crystal  space group  system  observed  method  remark  result
NaLiBe2As2  P4/nmm  -  -  DFT-r2SCAN  -  mass per unit volume 3.46 g/cc; E_compound − E_competing phases 18 meV per atom; cohesive energy of the solid 3.20 eV/atom
rhombohedral CuMoO2  R-3m  -  -  r²SCAN+U  -  volume 13.0 Å3/atom
rhombohedral Mg4Si3As6Te  R3  -  -  r²SCANh  -  calculated direct gap Eg^dir 2.50 eV; calculated band gap with SOC 2.34 eV; mass per unit volume 3.68 g/cc; E_compound − E_competing phases 41 meV per atom
trigonal Mg2ScS3  P-3m1  -  -  r²SCAN+rVV10  -  minimum plasma frequency over polarization directions 1.19 eV; intermediate-to-maximum principal plasma frequency ratio 1; solar absorption efficiency of a flat surface 69 %; visible light transmittance of a film 10 nm thick 89 %; localized surface plasmon resonance quality factor −ε1/ε2 at 1550 nm 4.67; optical reflectivity at a wavelength of 1550 nm 67 %
W2Se3S  R3m  temperature: 300  -  Boltzmann equation in r²SCAN+rVV10  -  average lattice thermal conductivity at 300 K (r2SCAN+rVV10) 49.9 W/(m K); mean phonon Γ/ω at 300 K (r2SCAN BTE) 0.20 %; fractional contribution of intermode tunnelling to κph at T = 300 K from the phonon Boltzmann equation in r2SCAN 0.21 %
orthorhombic Cs2BiVO6  Pnma  temperature: 300  -  Boltzmann equation in PBEsol  -  average lattice thermal conductivity at 300 K from the Boltzmann transport equation (PBEsol) 0.64 W/(m K); smallest principal value of the PBEsol BTE lattice thermal conductivity tensor at 300 K 0.31 W/(m K); κL,max/κL,min at 300 K from the PBEsol phonon BTE 3.46; mean relative phonon linewidth at 300 K (BTE, PBEsol) 7.69 %; relative contribution of phonon coherences to the lattice thermal conductivity at 300 K (BTE, PBEsol) 35.17 %
orthorhombic ordered SnTe0.5S0.5  Pmn21  temperature: 900, bands: hse06, doping: 19  -  Boltzmann transport at a constant relaxation time (r²SCAN's bands fitted to HSE06's, with spin-orbit coupling)  -  thermopower at 900 K for 10¹⁹ cm⁻³ hole doping within the constant scattering time approximation 353 μV/K; transport effective mass at a hole density of 10¹⁹ cm⁻³ and 900 K 0.30 mₑ; hole Fermi-surface complexity factor (carrier density 10¹⁹ cm⁻³, T = 900 K) 2.4; maximum p-type power factor at 900 K (τ = 10 fs) 23.5 μW/(cm K²); maximum p-type power factor along the best axis at 900 K (τ = 10 fs) 47.7 μW/(cm K²); peak σS² along the most favourable axis relative to σS² along the least favourable axis at equal p-type doping (900 K) 71.0
cubic KMgBO3  P213  -  -  r²SCAN+rVV10  -  G-modulus 27 GPa; Young's modulus of elasticity 70 GPa
tetragonal LiZn5N4  P-42m  -  -  DFT-r2SCAN  -  G-modulus 69 GPa; Young's modulus of elasticity 176 GPa
orthorhombic RuAsP  Pmn21  -  RuAsP (phase not stated): optical gap = 0.8 eV (298 K, approximate, sintered powder, diffuse reflectance)  DFT-HSE06  -  calculated E_gap 1.01 eV
rhombohedral LiVO3  R3c  -  -  DFT-r2SCAN  without LO-TO splitting  maximum zone-center phonon frequency (no LO-TO splitting) 917 1/cm
tetragonal AgCuInGaTe4  I-4  -  -  r²SCAN+rVV10  -  compression modulus 51 GPa
NbB2  R-3m  -  -  DFT-r2SCAN  -  magnetic moment per atom 0.00 μB/atom
Li3Lu3Te2O12  Ia-3d  temperature: 300, mass of: Te, mass: 96.0  -  Boltzmann equation in PET-MAD, on a structure that the potential relaxed and DFT didn't, with Te's mass set to 96  -  average κL at 300 K (MLIP, BTE, one element's mass modified) 5.58 W/(m K); phonon thermal conductivity κph in the best heat-conducting direction at 300 K with the mass of one atomic species altered (Boltzmann transport, machine learning interatomic potential) 5.58 W/(m K); smallest eigenvalue of κ_lat (MLIP, phonon BTE, T = 300 K, one element's mass altered) 5.58 W/(m K); κL,max/κL,min at 300 K with the mass of one element altered (MLIP, BTE) 1.00; MLIP-BTE mean phonon thermal conductivity κph at 300 K with no isotopic disorder and the atomic mass of one element replaced 5.59 W/(m K); mean relative phonon linewidth at 300 K (BTE, machine-learning potential, one element's mass changed) 1.92 %
Li2SrS2  Pnma  -  -  HSE06+D3  -  calculated E_gap 3.78 eV
orthorhombic YGeSi  Cmcm  -  -  DFT-r2SCAN  -  magnetic moment per atom 0.00 μB/atom
rhombohedral NaBe4Al7O15  R3m  temperature: 300, grain: 20  -  Boltzmann equation in PET-MAD, on a structure that the potential relaxed and DFT didn't  -  proportion of lattice thermal conductivity due to interband phonon tunnelling at 300 K (Boltzmann transport, machine-learned interatomic potential) 11.28 %; 4-phonon scattering normalised by total scattering for heat-transporting modes at 300 K (phonon Boltzmann equation, MLFF) 7.4 %; phonon mean free path at 50% cumulative lattice thermal conductivity at 300 K (BTE, machine-learning potential) 12.2 nm; lattice thermal conductivity κa at 300 K (Boltzmann transport, ML potential) 9.97 W/(m K); BTE-calculated LTC along the b axis at 300 K using a machine-learning force field (MLFF) 9.97 W/(m K); κL along c at 300 K (MLIP-BTE) 2.75 W/(m K)
monoclinic Te4S  C2  -  -  r²SCAN+rVV10  -  E_form 0.03 eV/atom
monoclinic Zr4TaN7  C2  -  -  r²SCAN, on the structure from HSEsol  -  ion-clamped dielectric constant from the r2SCAN meta-GGA 11.26
orthorhombic CsInSb4  Pnma  -  -  DFT-HSE06  -  calculated E_gap 0.78 eV
hexagonal MgAl5  P63/mmc  -  -  r²SCAN, from the optical spectrum  -  Drude plasma energy ħω_p 9.14 eV
tetragonal LuMgAu2Sn2  P-4m2  (0 0 1) slab  -  DFT-r2SCAN  -  surface formation energy 1.11 J m-2
gamma-Ni2SiO4  -  temperature: 300  -  r²SCAN+U  without scattering by spins  maximum directional κL at 300 K from the r2SCAN+U phonon Boltzmann transport equation 28.06 W/(m K); average lattice thermal conductivity of the isotopically pure crystal at 300 K (BTE, r2SCAN+U) 28.81 W/(m K); lattice thermal conductivity along the a axis at 300 K from the Boltzmann transport equation with r2SCAN+U 28.06 W/(m K); b-axis lattice thermal conductivity κl at T = 300 K from Boltzmann transport theory at the r²SCAN+U level 28.06 W/(m K); c-axis lattice thermal conductivity at 300 K from the Boltzmann transport equation with r2SCAN+U 28.06 W/(m K)
monoclinic SrCa6Pd3O12  C2  (0 1 0) slab  -  DFT-r2SCAN  may be polar  surface formation energy 1.13 J m-2
orthorhombic Sr2CaLa2Ce3O12  Amm2  -  -  DFT-r2SCAN  -  mass per unit volume 5.88 g/cc; cohesive energy of the solid 6.47 eV/atom
monoclinic Ti4VC4  C2/m  -  -  DFT-r2SCAN  -  G-modulus 158 GPa; Young's modulus of elasticity 382 GPa
rhombohedral La7ScMo6O30  R-3  -  -  r²SCAN+U  -  E_form -2.95 eV/atom
CsNbO3  P21/c  -  -  DFT-r2SCAN  -  magnetic moment per atom 0.00 μB/atom
monoclinic PbBi2Te4  C2/c  -  -  r²SCAN+rVV10  -  G-modulus 18 GPa; Young's modulus of elasticity 44 GPa
Ag2ZnSnS4  I-4  -  density = 4.822 g/cm³ (pirquitasite, calculated from X-ray cell, X-ray diffraction)  r²SCAN+rVV10  -  mass per unit volume 4.85 g/cc; E_compound − E_competing phases 8 meV per atom; cohesive energy of the solid 3.46 eV/atom
trigonal Cd(ClO4)2  P-3  -  -  optB86b-vdW  -  calculated direct gap Eg^dir 4.14 eV
LaTa3O6  P6322  gap: HSE06, wavelength: 589, thickness: 500  -  r²SCAN with independent particles and HSE06's gap  -  difference in optical absorption threshold between polarizations 0.10 eV; α at λ = 589 nm 0.00 per μm; photovoltaic efficiency limit for an absorber thickness of 500 nm 8.8 %; IPA optical dielectric constant 7.12